Computed values

r2SCAN meta-GGA run on Ca2SnTe3 (P-3m1), (11-20) surface, 13.4 Å film finished: ionization potential = 4.41 eV
DFT-LDA run on Ga2Al3PAs4 (R3m), (11-20) slab, 8.0 Å slab finished: ionization potential = 5.48 eV